Computed values

compound  symmetry  functional  result
tetragonal LuScN₂  P4/mmm, tetragonal  a calculation of effective masses (r2SCAN on HSE06's structure, without spin-orbit coupling)  energy separation between the VBM and the opposite-spin valence band edge 0.00 eV; mean m* of the heavier charge carrier (r²SCAN) 0.42 m_0
antiperovskite Mg₃SbN  -  a calculation of effective masses (r2SCAN on HSE06's structure, without spin-orbit coupling)  energy separation between the VBM and the opposite-spin valence band edge 0.00 eV; mean m* of the heavier charge carrier (r²SCAN) 0.38 m_0
LiGaO2  Pna21  a calculation of effective masses (r2SCAN on HSE06's structure, without spin-orbit coupling)  energy separation between the VBM and the opposite-spin valence band edge 0.00 eV
AlSn2TaO6  P-31c  a calculation of effective masses (r2SCAN on HSE06's structure, without spin-orbit coupling)  energy separation between the VBM and the opposite-spin valence band edge 0.00 eV
CdSnO3  Pnma  a calculation of effective masses (r2SCAN on HSE06's structure, without spin-orbit coupling)  energy separation between the VBM and the opposite-spin valence band edge 0.00 eV; mean m* of the heavier charge carrier (r²SCAN) 2.55 m_0
rhombohedral Ba₇HfSn₆O₂₁  R-3, rhombohedral  a calculation of effective masses (r2SCAN on HSE06's structure, without spin-orbit coupling)  energy separation between the VBM and the opposite-spin valence band edge 0.00 eV
CdGeO3 ilmenite  R-3  a calculation of effective masses (r2SCAN on HSE06's structure, without spin-orbit coupling)  energy separation between the VBM and the opposite-spin valence band edge 0.00 eV
rhombohedral LuMg₂SbO₆  R3, rhombohedral  a calculation of effective masses (r2SCAN on HSE06's structure, without spin-orbit coupling)  energy separation between the VBM and the opposite-spin valence band edge 0.00 eV
scheelite-type thallous perrhenate  -  a calculation of effective masses (r2SCAN on HSE06+D3's structure, without spin-orbit coupling)  energy separation between the VBM and the opposite-spin valence band edge 0.00 eV
trigonal Y₂TeO₆  P321, trigonal  a calculation of effective masses (r2SCAN on HSE06's structure, without spin-orbit coupling)  energy separation between the VBM and the opposite-spin valence band edge 0.00 eV
NaPb2LaSe4  I4/mmm  a calculation of effective masses (r2SCAN on HSE06's structure, without spin-orbit coupling)  energy separation between the VBM and the opposite-spin valence band edge 0.00 eV; mean m* of the heavier charge carrier (r²SCAN) 0.21 m_0
trigonal YGeSbO₆  P312, trigonal  a calculation of effective masses (r2SCAN on HSE06's structure, without spin-orbit coupling)  energy separation between the VBM and the opposite-spin valence band edge 0.00 eV
tetragonal BaSrSnO₄  I4mm, tetragonal  a calculation of effective masses (r2SCAN on HSE06's structure, without spin-orbit coupling)  energy separation between the VBM and the opposite-spin valence band edge 0.00 eV
monoclinic ordered Sn₀.₅Ge₀.₅I₂  P2/m, monoclinic  a calculation of effective masses (r2SCAN on HSE06+D3's structure, without spin-orbit coupling)  energy separation between the VBM and the opposite-spin valence band edge 0.00 eV
orthorhombic SrSnO₃ (strontium tin oxide)  Imma, orthorhombic  a calculation of effective masses (r2SCAN on HSE06's structure, without spin-orbit coupling)  energy separation between the VBM and the opposite-spin valence band edge 0.00 eV
1T-stannic sulfide  -  a calculation of effective masses (r2SCAN on HSE06+D3's structure, without spin-orbit coupling)  energy separation between the VBM and the opposite-spin valence band edge 0.00 eV
ZnAl2O4 spinel  Fd-3m  a calculation of effective masses (r2SCAN on HSE06's structure, without spin-orbit coupling)  energy separation between the VBM and the opposite-spin valence band edge 0.00 eV
rhombohedral Ba₄Hf₃PoO₁₂  R-3, rhombohedral  a calculation of effective masses (r2SCAN on HSE06's structure, without spin-orbit coupling)  energy separation between the VBM and the opposite-spin valence band edge 0.00 eV
trigonal InTiO₃  P-31m, trigonal  a calculation of effective masses (r2SCAN on HSE06's structure, without spin-orbit coupling)  energy separation between the VBM and the opposite-spin valence band edge 0.00 eV
tetragonal Mg₆SbAsN₂  P4/mmm, tetragonal  a calculation of effective masses (r2SCAN on HSE06's structure, without spin-orbit coupling)  energy separation between the VBM and the opposite-spin valence band edge 0.00 eV; mean m* of the heavier charge carrier (r²SCAN) 0.42 m_0
orthorhombic ordered Cd₀.₅Zn₀.₅SiAs₂  P222₁, orthorhombic  a calculation of effective masses (r2SCAN on HSE06's structure, without spin-orbit coupling)  energy separation between the VBM and the opposite-spin valence band edge 0.00 eV; mean m* of the heavier charge carrier (r²SCAN) 0.34 m_0
cubic Ba₂HfSnO₆  Fm-3m, cubic  a calculation of effective masses (r2SCAN on HSE06's structure, without spin-orbit coupling)  energy separation between the VBM and the opposite-spin valence band edge 0.00 eV
monoclinic CuSi₂P₃  Cc, monoclinic  a calculation of effective masses (r2SCAN on HSE06's structure, without spin-orbit coupling)  energy separation between the VBM and the opposite-spin valence band edge 0.00 eV; mean m* of the heavier charge carrier (r²SCAN) 0.60 m_0
trigonal YSnSbO₆  P312, trigonal  a calculation of effective masses (r2SCAN on HSE06's structure, without spin-orbit coupling)  energy separation between the VBM and the opposite-spin valence band edge 0.00 eV
In2ZrSi3O9  P63/m  a calculation of effective masses (r2SCAN on HSE06's structure, without spin-orbit coupling)  energy separation between the VBM and the opposite-spin valence band edge 0.00 eV
cubic spinel Zn2GeO4  Fd-3m  a calculation of effective masses (r2SCAN on HSE06's structure, without spin-orbit coupling)  energy separation between the VBM and the opposite-spin valence band edge 0.00 eV
orthorhombic Sr₃SnSe₂S₂  Fmm2, orthorhombic  a calculation of effective masses (r2SCAN on HSE06's structure, without spin-orbit coupling)  energy separation between the VBM and the opposite-spin valence band edge 0.00 eV; mean m* of the heavier charge carrier (r²SCAN) 0.27 m_0
Na5AlS4  P-42m  a calculation of effective masses (r2SCAN on HSE06's structure, without spin-orbit coupling)  energy separation between the VBM and the opposite-spin valence band edge 0.00 eV
tetragonal CuGaSi₂As₄  I-4, tetragonal  a calculation of effective masses (r2SCAN on HSE06's structure, without spin-orbit coupling)  energy separation between the VBM and the opposite-spin valence band edge 0.00 eV; mean m* of the heavier charge carrier (r²SCAN) 0.34 m_0
M'-type yttrium orthotantalate  -  a calculation of effective masses (r2SCAN on HSE06's structure, without spin-orbit coupling)  energy separation between the VBM and the opposite-spin valence band edge 0.00 eV
monoclinic Na₂Cu₂ZrS₄  C2/m, monoclinic  a calculation of effective masses (r2SCAN on HSE06's structure, without spin-orbit coupling)  energy separation between the VBM and the opposite-spin valence band edge 0.00 eV; mean m* of the heavier charge carrier (r²SCAN) 0.85 m_0
cubic KSrBiZrO₆  F-43m, cubic  a calculation of effective masses (r2SCAN on HSE06's structure, without spin-orbit coupling)  energy separation between the VBM and the opposite-spin valence band edge 0.00 eV